DFT results

At the r²SCAN+rVV10 level, the (001) facet of monoclinic lead pyrotantalate (C2, #5) shows a surface energy of 0.57 J/m².
According to RPA on RPBE's orbitals, for r²SCAN's lowest face, cubic CoGaSn (F-43m, #216) has a surface energy by the RPA of 1.23 J/m².
At the RPBE level, Ta2CN (P4/mmm) shows an adsorption energy of H by RPBE of -0.29 eV, an adsorption energy of OH by RPBE of -1.03 eV and an adsorption energy of H less that of OH by RPBE of 0.74 eV.
At the DFT (r2SCAN) level, tetragonal Ca2MgSi2 (P4/mbm, #127) shows a volume of 23.5 Å³ per atom.
At the DFT (r2SCAN) level, the (001) facet of monoclinic KIn3Cr2V2Cl12 (C2, #5) shows a surface energy of 0.21 J/m².
At the DFT (r2SCAN) level, orthorhombic Ni6GaGe2Sb (Cmcm, #63) shows a shear modulus of 53 GPa and a Young's modulus of 142 GPa.
At the DFT (r2SCAN) level, the (201) facet of monoclinic Na11CuC12O12N12 (C2, #5) shows a surface energy of 0.38 J/m².
According to an optimally tuned hybrid with spin-orbit coupling, Zn2Al3Sb3Te2 (C2) has a calculated band gap of 2.03 eV.
At the the study of a defect in DD-RSH-CAM (on r²SCAN's structures) level, the As_Se defect in orthorhombic La3AlSe6 (Cmc2_1, #36) shows a defect's donor level by DD-RSH-CAM, below the conduction-band bottom of 1.97 eV, a defect's acceptor level by DD-RSH-CAM, above the valence-band top of 0.96 eV and a defect's deepest level by DD-RSH-CAM, from the nearer band edge of 0.96 eV.
According to r²SCAN+U, orthorhombic Rh2Mo3O12 (Pbcn, #60) has a shear modulus of 30 GPa and a Young's modulus of 73 GPa.
At the DFT (r2SCAN) level, monoclinic Ti5N6 (C2/m, #12) shows a bulk modulus of 257 GPa.
According to DFT-PBEsol, monoclinic Ti2TaAuHgC2 (P2/m, #10) has a net moment of 0.00 μB per atom.
At the DFT (r2SCAN) level, orthorhombic BeZnGa2As2Te2 (P222_1, #17) shows a density of 5.32 g/cm³, an energy above competing phases of 38 meV/atom and a cohesive energy of 3.09 eV/atom.
At the hybrid DFT (HSE06) level, Ti2GeO6 (P42/mnm) shows a calculated band gap of 3.02 eV.
At the hybrid DFT (HSE06) level, trigonal Ca3Ga3Ge2NbO14 (P321, #150) shows a net moment of 0.00 μB per atom.
At the hybrid DFT (HSE06) level, tetragonal ordered In0.5Al0.5I2 (I-4, #82) shows a calculated band gap of 3.87 eV.
At the DFT (r2SCAN) level, Cu6Zn7Al4Se16 (I-43m) shows a net moment of 0.00 μB per atom.
At the r²SCAN+U+rVV10 level, Cu2TaO4 (P-1) shows a density of 7.84 g/cm³.
At the DFT (r2SCAN) level, triclinic Mg2Hf5O12 (P1, #1) shows an energy above competing phases of 36 meV/atom.
At the r²SCAN+rVV10 level, the (210) facet of monoclinic MgBeSi2N4 (Pc, #7) shows a surface energy of 2.46 J/m².
At the DFT (r2SCAN) level, cubic LiCuAl2 (Fm-3m, #225) shows a bulk modulus of 89 GPa.
At the r²SCAN+rVV10 level, monoclinic CsAgHfSe2S (P2_1/m, #11) shows a shear modulus of 22 GPa and a Young's modulus of 55 GPa.
At the DFT (r2SCAN) level, hexagonal Sc3IrIn5 (P-62m, #189) shows a bulk modulus of 80 GPa.
According to DFT (r2SCAN), rhombohedral Ta5C4N (R3m, #160) has a shear modulus of 212 GPa and a Young's modulus of 525 GPa.